{"compound": "Cu2ZnGa2S5", "space_group": "Cm", "method": "hybrid DFT (HSE06)", "energy at which optical absorption first reaches 10 per micrometre [eV]": 3.312, "reflectivity at 589 nm [%]": 21.55, "refractive index n (λ = 589 nm)": 2.731, "optical extinction coefficient at a wavelength of 589 nm": 0.071, "refractive index n (λ = 193 nm)": 2.866, "optical extinction coefficient at a wavelength of 193 nm": 1.463}